Calculated properties

Crystal; Space group; Method; Result
V2CP2; P63/mmc; DFT-PBEsol; net magnetization 0.00 μB/atom
CsK3LaBi3S8; #166; DFT-r2SCAN; "density ρ 4.56 g/cc; E_hull (compound itself excluded from the hull) 22 meV/atom; cohesive energy (E_coh) 3.57 eV/atom"